{"formula": "otherwise H-terminated Si(001)-(2×1) with rebonded SB steps", "case": "reaction SiF4(g) → SiF3* + F* (dissociative adsorption) at two neighbouring rebonded atoms at a step's foot (bare Si and bare Si), 4.73 nm² cell", "xc": "r²SCAN+rVV10", "remark": "this method missed its lab check on barriers", "activation barrier from the adsorbed state [eV]": 0.04, "transition-state energy relative to the separated reactants [eV]": 0.18, "reverse activation energy [eV]": 2.28, "overall reaction barrier, maximum energy rise from any state to a subsequent state [eV]": 0.18}